Simulation summary

Q: What does optB88-vdW//rev-vdW-DF2 give for the reaction CH3CH2CH* → CH3CH2C* + H* on Al-terminated D023-ZrAl3(110) (remark: the same calculation in rev-vdW-DF2 missed its lab check)?
A: The E_a from the adsorbed reactant is 1.16 eV.

Task: estimate the ωB97M-V/SMD//B3LYP-D4 result for the first transition state in the aqueous cleavage of the Si-C bond of Si(OH)F2-CH2SiH3 (a cluster model of SiC or SiCO) by OH⁻ with N(CH3)4⁺ (3 further explicit waters, etchant at 1 mol/L, its parts already together, associative path; at this point: Si-O forms and 2 H transfers).
Answer: WBI(Si–C_leaving) 0.78, net atomic charge of the silicon centre from intrinsic atomic orbitals 1.87 e, IAO-derived partial atomic charge on the C being displaced -1.12 e and Si-O WBO (bond being formed) 0.24

Task: estimate the DFT (PBEsol) result for Zn substituting for Si at the (131) twin boundary in C54 TiSi2 (one solute atom per 0.73 nm², with a the shortest axis and c the longest) (remark: not checked against measurements).
Answer: Rice-Wang change in work of separation per solute atom, solute at its most stable site on either fracture surface (negative if embrittling) -0.43 eV

Q: What does HISS give for a Si dangling bond (three C back-bonds) near the nitrided SiO2/4H-SiC(0001) and (000-1) interfaces (0.7 Å into the 4H-SiC from interface 1, the Si face, (0001), of 4H-SiC against nitrided SiO2, total charge -1, reaction: Si-H + H in a bond of the channel → bare Si + H2) (remark: one path at one site in one model; the bonds that change differ from those named; only one step of a longer route, starting from an intermediate; the same calculation in HSE06 missed its lab check)?
A: The energy of the initial state relative to the neutral dangling bond alone, H2 in the gas and an electron at the conduction edge of 4H-SiC is -0.89 eV, the energy of the transition state relative to the neutral dangling bond alone, H2 in the gas and an electron at the conduction edge of 4H-SiC is 0.77 eV and the energy of the final state relative to the neutral dangling bond alone, H2 in the gas and an electron at the conduction edge of 4H-SiC is -0.09 eV.

Q: What does r2SCAN on HSE06 geometries give for Ge on Al's site next to Zr on Al's site in alpha-Al2O3 (R-3c) (charge -1, spin 1/2, about C3 symmetry, nucleus: Al with 6 O at 1.85 to 1.98 Å, 4.75 Å from the atom with the most spin, mean of 3 alike) (remark: the isotropic part lacks core polarization)?
A: The isotropic ²⁷Al HFCC is 4.94 MHz and the ²⁷Al dipolar hyperfine coupling b (A_∥ = a_iso + 2b) is 0.33 MHz.

Q: What does DFT (PBEsol) give for Co diffusion along the (21-31) twin boundary in hcp Ru (remark: the same calculation in r2SCAN missed its lab check)?
A: The E_seg relative to the most stable bulk Ru site (negative = bound) is -0.50 eV.

Q: What does HSE06 ΔSCF give for an Al atom (bonded to 5 O at 1.75 to 1.98 Å; 2.5 Å from the defect's centre; 2.0 Å into the amorphous Al2O3 from the interface) at an O vacancy with added 2 H (charge +2; 1.0 Å into the amorphous Al2O3 from the interface) in a stack of Al2O3-on-silicon system with (001) substrate orientation (remark: atoms' shifts narrowly missed their lab check; one small model of the interface; includes a wider rearrangement of the stack; the passivant doesn't stay bonded at the defect; the frozen core made Al's shifts 12% off in test molecules)?
A: The Al 2p core-level shift relative to the same atom in the defect-free structure is 0.36 eV.

Task: estimate the ωB97X-D3(BJ) result for the transition state of the gas-phase protolysis Ni(CH2CHCH2)Cp + PH3 → Ni(PH2)Cp + CH3CHCH2 (reaction path with spin multiplicity 1).
Answer: imaginary frequency ν‡ (absolute value) 1438 cm⁻¹ and Hirshfeld group charge Q of the atoms originating from the first reactant -0.08 e

Task: estimate the r2SCAN meta-GGA result for an O atom (bonded to 4 In; 2.85 Å from the defect) at an O vacancy (charge +2; the missing O was bonded to 3 In; nearest metals In at 1.9 Å, In at 2.1 Å, In at 3.0 Å, In at 3.6 Å and In at 3.7 Å) in amorphous In-Zn oxide (In:Zn = 5:1) (remark: such values missed their lab check; a learned potential made the glass; includes a lasting rearrangement of the glass).
Answer: nuclear quadrupole coupling constant C_Q of ¹⁷O 3.08 MHz and EFG tensor asymmetry 0.29

Task: estimate the r2SCAN molecular dynamics result for one impact of a neutral 25 eV H atom on two-dimensional WSe2 monolayer (incidence along the surface normal, lateral distance 0.51 Å to an Se at the top and 1.48 Å to a W 1.7 Å below the top, slab temperature 0 K) (remark: not checked against measurements; the pseudopotentials make the closest collision's repulsion too low; one trajectory, not a mean).
Answer: final number of broken substrate bonds 0.00

Task: estimate the r2SCAN+rVV10 result for the band of the bend of CH bonded to two C and W (mixed with the C-C stretch of CH bonded to two C and W; the highest in wavenumber of 7 such; 3 modes per cell) at the reacting site after the step aniline → NHPh* + H* (aniline dissociates at a bond to H) on pristine W(110) (1.1 nm² supercell) (remark: such values missed their lab check in r2SCAN+rVV10; the product may have lower forms).
Answer: lowest harmonic normal-mode frequency within the band 1322 cm⁻¹ and harmonic wave number of the uppermost mode in the band 1367 cm⁻¹

Q: What does r2SCAN+rVV10 give for the reaction Cl(g) → Cl(surface) on gold (100) surface, bare before adsorption, with 5.9 × 10¹⁴ Cl atoms/cm² adsorbed (surface unit cell of 1.34 nm²) (remark: this method missed its lab check)?
A: The mean differential reaction energy over the range from zero to this coverage is -2.80 eV.

Q: What does LAK on r2SCAN geometries give for an O atom (bonded to 3 In; to 4 In without the defect; 2.84 Å from the defect) at an O vacancy (charge +2; the missing O was bonded to 2 In and 1 Ga; nearest metals Ga at 2.2 Å, In at 2.3 Å, In at 2.4 Å, Zn at 3.0 Å and In at 3.0 Å) in non-crystalline In–Ga–Zn oxide with [In]:[Ga]:[Zn] = 4:1:1 (remark: such values missed their lab check; a learned potential made the glass; includes a lasting rearrangement of the glass)?
A: The nuclear quadrupole coupling constant C_Q of ¹⁷O is 5.35 MHz.

Task: estimate the HSE06 hybrid DFT result for an added Cl atom (bonded to 1 Ga at 2.22 Å; 0.5 Å into the amorphous Al2O3 from the interface) at a Ga dangling bond (backed by two As and one O) with added Cl (charge 0; 0.2 Å into the GaAs from the interface) in a stack of Al2O3-covered, gallium-terminated GaAs(001) (remark: one small model of the interface).
Answer: q_IAO(Cl) in the ground state -0.23 e

Q: What does HSE06-D3(BJ)//r2SCAN+rVV10 give for the etch step (*Si)2(*SiH)Si(OH) + HBr(g) → (*Si)2(*SiH)SiBr + H2O(g) (HBr replacing OH) on Si(100)-(2×1), with one OH and one H on each dimer, and every OH on the same side of the row (1.18 nm² cell) (remark: r2SCAN+rVV10 missed its lab check on barriers; a higher saddle may lie on the way; the saddle covers only a later part of the step; the surface is metastable, as it has a lower form)?
A: The E_a from the adsorbed state is 0.47 eV.

Task: estimate the r2SCAN+rVV10 result for wurtzite GaN with Fe on 4.17% of the cation sites (stress-free, one quasi-random Ga46Fe2N48 cell) (remark: not checked against measurements).
Answer: c-axis longitudinal acoustic velocity with piezoelectric stiffening 8.12 km s⁻¹

Task: estimate the PBEsol ΔSCF on r2SCAN+rVV10 geometries result for an N atom (in C12H30N4W; bonded to C and W, and to Ta of the surface; one of 2 alike) of reacted W(NtBu)2(NMe2)2 (split into C10H24N3W (on N and Ta) and C2H6N (on Ta)) on bare cubic TaN(100), distorted (coverage 0.65 per nm²) (remark: not checked against measurements; the thin slab distorts; the surface is metastable, as it has a lower form; the slab is probably too thin, so it may be 0.4 eV off; other products may be lower).
Answer: core-level N 1s binding-energy shift (relative to N bonded to C and W in gaseous W(NtBu)2(NMe2)2, after adding the adsorbate-free surface's work function) -0.95 eV

Q: What does detailed balance with unit sticking on optB88-vdW//rev-vdW-DF2 give for Ru(EtCp)2 adsorbed on Al/Ru-terminated RuAl(110) (remark: the same calculation in rev-vdW-DF2 missed its lab check on binding energies)?
A: The log₁₀ of the desorption rate coefficient in s⁻¹ at 200 °C is 3.5, the log₁₀ of the desorption rate coefficient in s⁻¹ at 300 °C is 6.0 and the log₁₀ of the desorption rate coefficient in s⁻¹ at 400 °C is 7.8.

Task: estimate the PW6B95-D3(BJ)//ωB97X-D3(BJ) result for the reactant complex of the gas-phase ligand exchange MoHCp(CO)3 + AlCl3 → MoHCl(CO)3 + AlCpCl2 (spin multiplicity 1) (remark: not checked against measurements).
Answer: 298 K enthalpy referenced to the isolated reactants -76.3 kJ/mol

Q: What does r2SCAN on r2SCAN+rVV10 geometries give for a C atom (bonded to H, O and 2 C) of intact adsorbed iPrOH on pristine (0001) facet of hexagonal-phase La2O3 (coverage = 0.83/nm2) (remark: a little less sure, as it converged slowly)?
A: The final-state Bader charge of C, including the core-hole charge is -0.57 e and the Bader electrons gained by the adsorbate upon core-hole creation (overestimates the charge transfer) is 0.12.

Task: estimate the r2SCAN meta-GGA result for an O atom (bonded to 3 In and 1 Ga; 3.18 Å from the defect) at an O vacancy holding one H (charge +1; as H on metal; the missing O was bonded to 2 In and 2 Ga; nearest metals Ga at 1.9 Å, In at 2.1 Å, In at 2.3 Å, Ga at 2.5 Å and Ga at 3.7 Å) in amorphous In-Ga-O with In:Ga = 1:2 (remark: not checked against measurements; a learned potential made the glass; the structure isn't a minimum in HSE06; without the cell's charged background, about 0.2 eV higher per unit of positive charge; with the core hole its sign may differ).
Answer: ΔE_B(O 1s, initial state) with respect to the pristine-film O average 0.01 eV and O 1s BE shift (initial state only, same atom, defective minus pristine) 0.19 eV

Q: What does r2SCAN+rVV10 give for a free-standing (100) film of 8 cation layers cut from tetragonal (P42/nmc) ZrO2 (indexed on a 3.6 × 3.6 × 5.2 Å cell, 2×1 cell, bare) (remark: not checked against measurements; it may have no barrier to the lower form; only metastable; the k-mesh can miss a band edge)?
A: The ionisation energy I measured to the upper of the slab's two vacuum levels is 6.94 eV, the IE (lower-E_vac face) is 5.60 eV, the depth of the conduction band minimum below the higher of the two surface vacuum levels is 3.93 eV, the electron affinity χ at the face with the lower vacuum level is 2.59 eV and the theoretical bandgap (counting any surface states) is 3.01 eV.

Q: What does LAK on r2SCAN geometries give for Ga-site-doped InGaZnO4 (R3m, La/(La + Ga) = 6.25 at.%, N_La = 7.7×10²⁰ cm⁻³) (crystalline, Ga and Zn in distinct layers, ordered neutral dopants, lattice constants fixed at pristine r2SCAN values, SOC neglected) (remark: not checked against measurements)?
A: The host-core-aligned shift of the valence band maximum (VBM) with doping is 0.017 eV, the Bloch character retained by the valence band edge is 96 %, the fraction of the valence band edge state on lanthanum is 0.1 %, the E_C(doped) − E_C(undoped) with the host cores aligned is 0.099 eV, the spectral weight retained by the conduction band edge is 94 % and the projection of the CBM state onto La is 0.5 %.

Q: What does DFT (PBEsol) give for Ag_3 cluster on the clean RuO2(110) surface (no reaction with the surface) (remark: the same calculation in r2SCAN+rVV10 missed its lab check; the slab's magnetism may be an artefact)?
A: The relative energy of the upright or heaped isomer with respect to the flat-lying isomer is 0.16 eV.